First-principles data

- Ru$_{2}$V$_{3}$W [Cmmm]: DFT-r2SCAN plasma frequency 3.84 eV, rms Fermi velocity 2.97 ×10⁵ m/s, resistivity times mean free path 11.3 ×10⁻¹⁶ Ω m², lowest plasma frequency 3.78 eV, highest plasma frequency 3.89 eV, resistivity times mean free path along best axis 11.2 ×10⁻¹⁶ Ω m²
- CuErGe [P6$_{3}$mc]: DFT-r2SCAN shear modulus 63.6 GPa, Young's modulus 158 GPa, Poisson ratio 0.24, density 9.24 g/cm³, hydrostatic bulk modulus 95.7 GPa, universal anisotropy index 0.65
- SrMnAl3 [Pm-3m]: DFT-r2SCAN states at the Fermi level per eV per atom of its element (Sr 4d) 0.13, states at the Fermi level per eV per atom of its element (Mn 3d) 0.072, states at the Fermi level per eV per atom of its element (Al 3p) 0.071
- Ga$_{4}$Mg$_{2}$Sr$_{3}$ [C2/m]: DFT-r2SCAN colour CIELAB (L*) 80, colour CIELAB (a*) -3, colour CIELAB (b*) 3, colour CIELAB (C*) 4